Computed values

formula	space group	system	theory	remark	heat of formation [eV atom⁻¹]
trigonal Ta4CN	P31m	-	PET-OMat-S (machine-learned potential)	-	-0.78
trigonal CuAgCo	P3m1	-	optB88-vdW	-	0.30
trigonal RuVSi	P31m	-	r2SCAN+rVV10	doubtful: it includes the strain energy of another functional's geometry	-0.50
hexagonal Mo2WTaAs4	P-6m2	-	DFT-PBE	-	0.46
tetragonal CuBa2Cl4I2	I4/mmm	-	MACE-MPA-0 (machine-learned potential)	-	-1.72
MgP2W2O10	P1	-	DFT (r2SCAN)	doubtful: it includes the strain energy of another functional's geometry	-2.22
cubic Pt7Li	Fm-3m	-	DFT (LDA)	-	-0.26
CoAg	P2/m	-	DFT-PBEsol	-	0.44
MoSSe	-	freestanding sheet	rSCAN	doubtful: it includes the strain energy of another functional's geometry	-0.59
monoclinic Pt3PdS3Te	Pm	-	DFT-PBE	doubtful: it includes the strain energy of another functional's geometry	-0.31
tetragonal SnZr2GeO8	I-42m	-	DFT-PBE	-	-2.45
Mg4ZnO5	R-3m	-	MACE-MPA-0 (machine-learned potential)	-	-2.55